r2SCAN+SOC gives monoclinic Cu2CdGeTeSe3 [Cm] (remark: The undoped crystal's own electrons and holes change the coefficient by 10 μV/K or more up to 10¹⁸ per cm³ at 300 K, up to 10¹⁹ at 600 K and up to 10²⁰ at 900 K, and the second set's often at heavier doping and lower temperature too. Those values, of which some even have their sign reversed, hang on the gap, and on giving electrons and holes the same relaxation time. r2SCAN usually makes a gap too narrow. HSE06 gives these bands a gap of 0.72 eV) a σ/τ at zero doping and T = 300 K of 0.11 ×10¹⁸ per Ω m s, a σ/τ at zero doping and T = 600 K of 0.71 ×10¹⁸ per Ω m s and a σ/τ at zero doping and T = 900 K of 1.9 ×10¹⁸ per Ω m s.

DFT-r2SCAN gives rhombohedral Nb5Al2C3 [R-3m] an electron-phonon interaction constant λel-ph of 0.35, a percentage of the electron-phonon coupling constant λ from the three lowest branches of 20 %, a Tc of 0.18 K, a Tc (anisotropic) of 0.77 K, a McMillan Tc of 0.21 K and an Allen–Dynes Tc of 0.22 K.

DFT-r2SCAN gives delta-Pd2Al3 [P-3m1] a percent a-axis strain at 1% volumetric strain of 0.36 and a percentage lattice strain Δc/c at 1% volume dilatation of 0.28.

DFT-r2SCAN gives CrB-type niobium monoboride (600 K) a percentage ratio of third-order to harmonic forces under classical thermal sampling of 14, a four-phonon scattering as a percentage of all scattering of heat-carrying phonons of 21 and a coherences' conductivity κC as a percentage of total lattice thermal conductivity of 0.00.

HSE06+SOC gives conduction electrons in rhombohedral CsLaS2 [R-3m] a Seebeck coefficient at 300 K and a carrier concentration of 1e+18 cm⁻³ of -527 μV K⁻¹, a Seebeck coefficient at 300 K and a carrier concentration of 1e+19 cm⁻³ of -330 μV K⁻¹, a Seebeck coefficient at 300 K and a carrier concentration of 1e+20 cm⁻³ of -148 μV K⁻¹ and a Seebeck coefficient at 300 K and a carrier concentration of 1e+21 cm⁻³ of -39 μV K⁻¹.

DFT-r2SCAN gives trigonal BaBiSbO6 [P-31c] a Ba root mean square displacement (1D RMSD) at 298 K of 0.100 angstrom, a Bi root mean square displacement (1D RMSD) at 298 K of 0.078 angstrom, a Sb root mean square displacement (1D RMSD) at 298 K of 0.077 angstrom and an O root mean square displacement (1D RMSD) at 298 K of 0.102 angstrom.

DFT-HSE06 gives rhombohedral CaBi2FeO6 [R3] a high-frequency relative permittivity of 6.52, a refractive index of 2.55, a refractive index anisotropy (Δn) of 0.185, a below-gap reflectance of 0.191 and a clamped-ion polarisability of 21.6 Å³ per formula unit.

DFT-r2SCAN predicts that Mg2BN2Cl [Pbca] has a maximum phonon frequency of 1819 cm⁻¹, a highest LO phonon frequency at Γ of 1819 cm⁻¹, a mean vibrational frequency of 447 cm⁻¹, a ΘD from the first moment of the phonon DOS of 858 K, a largest gap in the vibrational density of states (VDOS) of 672 cm⁻¹ and an E_ZPE of 83.2 meV per atom.

r2SCAN+SOC gives monoclinic Ba2Cu2ThS5 [C2/m] (remark: The undoped crystal's own electrons and holes change the coefficient by 10 μV/K or more up to 10¹⁸ per cm³ at 900 K, and the second set's often at heavier doping and lower temperature too. Those values hang on the gap, and on giving electrons and holes the same relaxation time. r2SCAN usually makes a gap too narrow. HSE06 gives these bands a gap of 1.72 eV) a ni(600 K) of 2.7e+15 cm⁻³ and a ni(900 K) of 1.9e+17 cm⁻³.

DFT-r2SCAN predicts that orthorhombic ZnAlON [Pca2_1] has a max. EO coefficient rij of 1.87 pm/V, a largest EO figure of merit n³r of 15.9 pm/V and a maximum n³r/ε with ε along the applied field of 1.58 pm/V.

r2SCAN+SOC predicts that mobile holes (h⁺) in orthorhombic TiPdSi [Pnma] (remark: The undoped crystal's own electrons and holes change the coefficient by 10 μV/K or more up to 10²¹ per cm³ at 300 K, up to 10²¹ at 600 K and up to 10²¹ at 900 K, and the second set's often at heavier doping and lower temperature too. Those values hang on the overlap, and on giving electrons and holes the same relaxation time. HSE06 gives these bands no gap) has a Seebeck coefficient at 900 K and a carrier concentration of 1e+18 cm⁻³ of 12 μV K⁻¹, a Seebeck coefficient at 900 K and a carrier concentration of 1e+19 cm⁻³ of 13 μV K⁻¹, a Seebeck coefficient at 900 K and a carrier concentration of 1e+20 cm⁻³ of 17 μV K⁻¹ and a Seebeck coefficient at 900 K and a carrier concentration of 1e+21 cm⁻³ of 50 μV K⁻¹.

r2SCAN+SOC predicts that monoclinic Ag2GeS3 [Cc] (remark: The undoped crystal's own electrons and holes change the coefficient by 10 μV/K or more up to 10¹⁹ per cm³ at 900 K, and the second set's often at heavier doping and lower temperature too. Those values, of which some even have their sign reversed, hang on the gap, and on giving electrons and holes the same relaxation time. r2SCAN usually makes a gap too narrow. HSE06 gives these bands a gap of 1.54 eV) has a σ/τ (undoped, best-conducting axis, 600 K) of 0.0021 ×10¹⁸ per Ω m s, a σ/τ (undoped, best-conducting axis, 900 K) of 0.063 ×10¹⁸ per Ω m s, an electrical conductivity divided by relaxation time (undoped, second-best conducting axis, 600 K) of 0.0016 ×10¹⁸ per Ω m s, an electrical conductivity divided by relaxation time (undoped, second-best conducting axis, 900 K) of 0.047 ×10¹⁸ per Ω m s, an undoped conductivity-to-relaxation-time ratio in the third most conductive principal direction at 600 K of 0.0013 ×10¹⁸ per Ω m s and an undoped conductivity-to-relaxation-time ratio in the third most conductive principal direction at 900 K of 0.041 ×10¹⁸ per Ω m s.

r2SCAN+U gives monoclinic SrNiPuO6 [C2/c] a Sr root mean square displacement (1D RMSD) at 298 K of 0.091 angstrom, a Ni root mean square displacement (1D RMSD) at 298 K of 0.078 angstrom, a Pu root mean square displacement (1D RMSD) at 298 K of 0.070 angstrom and an O root mean square displacement (1D RMSD) at 298 K of 0.099 angstrom.

r2SCAN+U gives rhombohedral CoAuO2 [R-3m] (600 K) a phononic part of the thermal conductivity for heat flow along the crystallographic a axis of 36 W/(m·K), a κ_lat (b axis) of 36 W/(m·K) and a κL,c of 19 W/(m·K).

HSE06+SOC predicts that holes in In2SnS [I-42d] has a Seebeck coefficient at 300 K and a carrier concentration of 1e+18 cm⁻³ of 547 μV K⁻¹, a Seebeck coefficient at 300 K and a carrier concentration of 1e+19 cm⁻³ of 373 μV K⁻¹, a Seebeck coefficient at 300 K and a carrier concentration of 1e+20 cm⁻³ of 188 μV K⁻¹ and a Seebeck coefficient at 300 K and a carrier concentration of 1e+21 cm⁻³ of 73 μV K⁻¹.

r2SCAN+U predicts that BaMnP2O7 [P21/c] has a vibrational free energy at 50 K of 86 meV per atom, a vibrational free energy at 100 K of 84 meV per atom, a vibrational free energy at 200 K of 74 meV per atom, a vibrational free energy at 298 K of 57 meV per atom, a vibrational free energy at 600 K of -26 meV per atom and a vibrational free energy at 1000 K of -189 meV per atom.

HSE06+SOC predicts that electrons in AuInS [P21/c] has a Seebeck coefficient at 600 K and a carrier concentration of 1e+18 cm⁻³ of -600 μV K⁻¹, a Seebeck coefficient at 600 K and a carrier concentration of 1e+19 cm⁻³ of -403 μV K⁻¹, a Seebeck coefficient at 600 K and a carrier concentration of 1e+20 cm⁻³ of -211 μV K⁻¹ and a Seebeck coefficient at 600 K and a carrier concentration of 1e+21 cm⁻³ of -72 μV K⁻¹.

DFT-r2SCAN gives scheelite-type strontium molybdate a vibrational free energy at 50 K of 67 meV per atom, a vibrational free energy at 100 K of 64 meV per atom, a vibrational free energy at 200 K of 53 meV per atom, a vibrational free energy at 298 K of 33 meV per atom, a vibrational free energy at 600 K of -62 meV per atom and a vibrational free energy at 1000 K of -243 meV per atom.

DFT-r2SCAN predicts that LaTaO4 [P2/c] (at 600 K) has a 50% quantile of the κL-weighted phonon frequency distribution for a 100 nm grain size of 78 cm⁻¹ and a 90% quantile of the κL-weighted phonon frequency distribution for a 100 nm grain size of 431 cm⁻¹.

DFT-r2SCAN predicts that tetragonal BiInNbO6 [P4_2nm] (remark: has imaginary modes; may be too low, without LO-TO splitting) has a maximum phonon frequency of 767 cm⁻¹.

r2SCAN+SOC gives conduction electrons in rhombohedral KPd2O3 [R-3m] (remark: The undoped crystal's own electrons and holes change the coefficient by 10 μV/K or more up to 10¹⁹ per cm³ at 600 K and up to 10²⁰ at 900 K, and the second set's often at heavier doping and lower temperature too. Those values, of which some even have their sign reversed, hang on the gap, and on giving electrons and holes the same relaxation time. r2SCAN usually makes a gap too narrow. HSE06 gives these bands a gap of 1.71 eV) a Seebeck coefficient at 600 K and a carrier concentration of 1e+18 cm⁻³ of 136 μV K⁻¹, a Seebeck coefficient at 600 K and a carrier concentration of 1e+19 cm⁻³ of -224 μV K⁻¹, a Seebeck coefficient at 600 K and a carrier concentration of 1e+20 cm⁻³ of -409 μV K⁻¹ and a Seebeck coefficient at 600 K and a carrier concentration of 1e+21 cm⁻³ of -217 μV K⁻¹.

DFT-r2SCAN predicts that Ni3Ti-type TiPd3 has an rms thermal displacement of Ti atoms parallel to c at 298 K of 0.078 angstrom, an rms displacement of Ti perpendicular to c at 298 K of 0.077 angstrom, an rms thermal displacement of Pd atoms parallel to c at 298 K of 0.072 angstrom and an rms displacement of Pd perpendicular to c at 298 K of 0.070 angstrom.

r2SCAN+U predicts that Fe5Si3O12 [Cc] (remark: without LO-TO splitting) has a highest-frequency Γ mode without LO–TO splitting of 1013 cm⁻¹.

r2SCAN+SOC gives holes in Ba2PdF6 [Cmce] (remark: The holes are so heavy that they may hop rather than move in bands, which the calculation assumes) a Seebeck coefficient at 300 K and a carrier concentration of 1e+18 cm⁻³ of 808 μV K⁻¹, a Seebeck coefficient at 300 K and a carrier concentration of 1e+19 cm⁻³ of 609 μV K⁻¹, a Seebeck coefficient at 300 K and a carrier concentration of 1e+20 cm⁻³ of 410 μV K⁻¹ and a Seebeck coefficient at 300 K and a carrier concentration of 1e+21 cm⁻³ of 206 μV K⁻¹.